Formula & Symmetry & System & Method & Energy relative to the unstrained cell [meV/atom] & Mean in-plane stress, positive in tension [GPa] \\
\hline
Pb3GeSn2 & Imm2 & +4.5% biaxial strain in the (010) plane & MACE-MPA-0 (machine-learned potential) & 16.66 & 1.604 \\